According to r²SCAN+rVV10 with HSE06 band edges, the S self-interstitial (S$_{\mathrm{i}}$) in I-Cu$_{2}$WS$_{4}$ (under the most favorable growth conditions for the defect) has a formation energy (charge +2, Fermi level at VBM) of 1.45 eV, a formation energy (charge +1, Fermi level at VBM) of 1.04 eV, a formation energy (charge 0, Fermi level at VBM) of 1.51 eV, a formation energy (charge -1, Fermi level at VBM) of 3.84 eV and a formation energy (charge -2, Fermi level at VBM) of 7.07 eV.

At the r²SCAN level, the (101) YCo$_{2}$B$_{2}$ surface (space group I4/mmm, #139) (terminated by B over Co) shows a vacuum work function of 4.8 eV.